According to r2SCAN, Au5Ga in Cmmm has a states at Fermi level with spin-orbit coupling of 0.29 per eV per atom.

At the r2SCAN level, YbMnIrGe₂ in I-4m2 shows a net moment of 0.03 μB/atom.

According to r2SCAN+rVV10, Ba₃Bi₂F in Cmcm has a nearest neighbours (Ba–F) of 2.59 Å and a nearest neighbours (Ba–Bi) of 3.56 Å.

At the HSE06 level, Na2CaUF8 in I-4m2 shows a theoretical least direct gap of 3.52 eV.

At the r2SCAN level, V₇Ru₅ in Cmmm shows a plasma frequency of 4.26 eV, a rms Fermi velocity of 3.17 ×10⁵ m/s, a resistivity times mean free path of 9.81 ×10⁻¹⁶ Ω m², a lowest plasma frequency of 4.14 eV, a highest plasma frequency of 4.37 eV and a resistivity times mean free path along best axis of 9.23 ×10⁻¹⁶ Ω m².

According to r2SCAN, Y4SnN3 in P63/mmc has a nearest neighbours (Y–N) of 2.36 Å and a nearest neighbours (Y–Sn) of 3.24 Å.

According to r2SCAN, La₄RuPd₃ in Pmm2 has a bulk modulus of 69 GPa.

At the r2SCAN level, Pr₂Ni₅B₄ in C2/m shows an elastic constant (C46) of -12.3 GPa.